Computed values

1. Hf6PtSe2 (P-62m), (10-10) surface plane, 6.4 Å thick film: r2SCAN surface energy 1.27 J/m²
2. monoclinic Cu2S3Si (Cc), substitutional In impurity at the Si site, substitution level 1/6: r2SCAN lattice constant a 6.382 Å, lattice constant b 11.15 Å, lattice constant c 6.359 Å, mean distance from the doped site to its 4 nearest neighbours 2.457 Å, change in volume per atom 2.438 %
3. AgHf2Pd3 (P4mm): r2SCAN volume 17.2 Å³ per atom
4. stannite Cu2SiTe4Zn, substitutional Ni impurity at the Si site, substitution level 1/4: PBEsol computed gap between filled and empty levels 0.000 eV
5. Ba2F5 (Ibam), Cl substituting for F (site 2 of 3), 5% Cl: optB88-vdW density of states within about 0.4 eV of the Fermi level 0.682 states/eV per atom
6. AgAlBaH6 (F-43m), (110) surface plane, 10.8 Å thick film: PET-MAD-S 1.6 (machine-learned potential) surface energy 0.39 J/m²
7. Al3CoCuHf3Rh (P-6), neutral Co-on-Al antisite defect, 27-atom supercell: HSE06 (remark: doubtful: the cells may be in different spin or electronic states, so their differences needn't come from the stated change) net spin moment of the cell 3.137 μB
8. La2O6PbTi (R3), substitutional Cu impurity at the Pb site, substitution level 1/4: r2SCAN+rVV10 net spin moment of the cell 1 μB, largest spin moment on one atom 0.408 μB
9. Ru5Ta4Zn (P4/mmm), (110) surface plane, 6.7 Å thick film: HSE06 work function 4.78 eV
10. Ag2GaS3 (Cc), (010) surface plane, 6.0 Å thick film: LDA (remark: doubtful: it includes the strain energy of another functional's geometry) surface energy 0.63 J/m²
11. Ag2S2SeSn (Cmc2_1), (100) surface plane, 12.2 Å thick film: r2SCAN electron affinity 4.38 eV
12. Bi2CaO6 (P-31m), neutral missing Bi atom, 27-atom cell, μi = μi(pure element): LAK (remark: doubtful: it includes the strain energy of another functional's geometry) formation energy 7.13 eV
13. CHfNZr (I-4m2): PBEsol density of states within about 0.4 eV of the Fermi level 0.239 states/eV per atom
14. Mo5Ta6W (C2/m), substitutional vanadium impurity at the Mo site (site 3 of 3), substitution level 1/10: HSE06 (remark: doubtful: it includes the strain energy of another functional's geometry) substitution energy 0.48 eV
15. FeGaIr (P-62m), (10-10) surface plane, 16.4 Å thick film: HSE06 work function 4.79 eV
16. Ag2CrO2 (P-3m1): PBEsol+U density of states within about 0.2 eV of the Fermi level 0.273 states/eV per atom, spin polarisation near the Fermi level 76.91 %, largest spin moment on one atom 2.837 μB
17. Y2CI2 (P-3m1), neutral C vacancy, 45-atom cell: r2SCAN+D3(BJ) computed widest gap near the Fermi level 0.680 eV, computed gap between filled and empty levels 0.000 eV
18. GaSb (P4_2/mnm), (001) surface plane, 4.3 Å thick film: r2SCAN mean distance to the nearest neighbour 2.588 Å, distance between the film's outermost nuclei 2.745 Å, shortest distance between two atoms 2.588 Å
19. InPdRhY (F-43m), (110) surface plane, 9.4 Å thick film: r2SCAN+D3(BJ)-ATM+SOC surface energy 1.27 J/m²
20. SSeZr (Cmc2_1): rVV10 volume 24.8 Å³ per atom
21. RhCo2Ag (P3m1): r2SCAN+rVV10 density of states within about 0.4 eV of the Fermi level 0.779 states/eV per atom, spin polarisation near the Fermi level -48.07 %, largest spin moment on one atom 2.088 μB
22. tetragonal FeSi2, substitutional Pt impurity at the Si site, 25% Pt doping: HSE06 density of states within about 0.4 eV of the Fermi level 0.538 states/eV per atom
23. ordered Zr0.5Ti0.5Te2 (P2/m), substitutional S impurity at the Te site (next to 1 Ti and 2 Zr), substitution level 1/16: LDA density of states within about 0.4 eV of the Fermi level 0.436 states/eV per atom
24. MgO6V2Zr (R3): HSE06 (remark: doubtful) computed widest gap near the Fermi level 2.250 eV
25. NiPPt5 (P4/mmm): BLYP (remark: not the ground state; doubtful) density of states within about 0.4 eV of the Fermi level 1.139 states/eV per atom
26. CaF2-type CoSi2: PBEsol+DMFT largest lasting moment of a d shell in the paramagnet 0.000 μB, largest instantaneous moment of a d shell 1.273 μB, mass enhancement of the quasiparticles 1.107
27. GeSc3Te2 (Fddd): PET-OMAD-S (machine-learned potential) formation energy -1.18 eV per atom
28. La3N6Ti2 (I4/mmm), (101) surface plane, 11.6 Å thick film: HSE06 density of states within about 0.2 eV of the Fermi level 0.272 states/eV per atom
29. Ag2CaF8Ir (P2/m), neutral missing Ag atom, 36-atom supercell: r2SCAN mean outward shift of the defect site's first shell of neighbours 0.099 Å, largest shift of a host atom 0.356 Å
30. Sc6Bi3Te2S (C2/m): TM (remark: doubtful: it includes the strain energy of another functional's geometry) formation energy -1.05 eV per atom
31. C3Cu2K2Si (I4mm): HSE06 computed band gap 1.93 eV
32. CuO6Ta2 (P-1), (100) surface plane, 7.3 Å thick film: HSEsol (remark: not the ground state) ionization energy 7.46 eV